Computed values

Cu1 Fe2 Ni5 (space group Pmmm), +1% biaxial strain in the (001) plane, other dimensions held
functional: r2SCAN
density of states within about 0.2 eV of the Fermi level: 0.550 states/eV per atom
spin polarisation near the Fermi level: -51.15 %
largest spin moment on one atom: 3.248 μB

ordered Hf₀.₂₅Ti₀.₇₅Si (space group Pmmm), +3% biaxial strain in the (010) plane
functional: PBEsol
remark: doubtful: the k-mesh, or the interpolation on it, may be too coarse
density of states within about 0.2 eV of the Fermi level: 0.536 states/eV per atom

In2GaSbAs2 (space group P3m1)
functional: PBE
density of states within about 0.2 eV of the Fermi level: 0.070 states/eV per atom

PbHg2SSe2 (space group P-3m1)
functional: r2SCAN
density of states within about 0.2 eV of the Fermi level: 0.137 states/eV per atom